Simulation summary

Q: What does transition-state theory on PBEsol give for a single Fe atom adsorbed at an A-type, square-microfaceted step of Pd(111) (remark: the same calculation in r2SCAN+rVV10 missed its lab check on barriers; the adatom is metastable, as it's lower once it enters or rearranges the surface; only a scale, as the barrier is under 3 kT)?
A: The terrace diffusion hop rate per path at 400 °C is 2.9e+11 s⁻¹.

Q: What does transition-state theory on RPBE with r²SCAN+rVV10's prefactor give for a single Cr adatom at a B step (with a triangular microfacet) of Au(111) (remark: the same calculation in r2SCAN+rVV10 missed its lab check on barriers)?
A: The terrace diffusion hop rate per path at 25 °C is 6.9e+10 s⁻¹.

Q: What does transition-state theory on RPBE with r²SCAN+rVV10's prefactor give for an individual Pt adatom at the Ir(111) B-step with triangular microfacets (remark: the same calculation in r2SCAN+rVV10 missed its lab check on barriers)?
A: The terrace diffusion hop rate per path at 25 °C is 4e+07 s⁻¹, the terrace diffusion hop rate per path at 100 °C is 3.4e+08 s⁻¹, the terrace diffusion hop rate per path at 250 °C is 3.9e+09 s⁻¹ and the terrace diffusion hop rate per path at 400 °C is 1.5e+10 s⁻¹.